Calculated properties

Ba2TiSnO6 (P4/mmm) by PET-OMat-S (machine-learned potential) => atomic volume 13.9 Å3/atom
InGaMgO4 (R3m) by DFT-PBEsol => static dielectric constant κ 9.9
EuSnN2 (P3m1), biaxially strained by +0.8% in the (0001) plane by DFT-PBEsol (remark: doubtful) => spin polarisation in the vicinity of the Fermi level 88.62 %
omega-Mo by MACE-MPA-0 (machine-learned potential) => energy relative to the body-centred cubic (bcc) structure 369.9 meV atom⁻¹